Simulation summary

With r2SCAN, we obtain for La$_{2}$SbTe in Cmme, No. 67 an elastic Debye temperature of 222.8 K.
With r2SCAN, we obtain for Nb11Mo in Cmmm an elastic Debye temperature of 210.4 K.